Calculated properties

monoclinic ZrO2 (space group P21/c), C on O's site next to a vacancy of O, charge +1, spin 1/2, on the O site with 4 Zr at a mean 2.21 Å and the O site with 3 Zr at a mean 2.09 Å, about C1 symmetry, nucleus: Zr with 6 O at 2.07 to 2.24 Å and 1 C at 2.38 Å, 2.38 Å from the atom with the most spin by DFT-HSE06 (remark: this charge is never the stable one; the isotropic part is numerically unsure by about 3 MHz; the isotropic part lacks core polarization) -> principal ⁹¹Zr hyperfine value (smallest in size) -40.7 MHz, principal ⁹¹Zr hyperfine value (middle in size) -42.3 MHz, principal ⁹¹Zr hyperfine value (largest in size) -79.6 MHz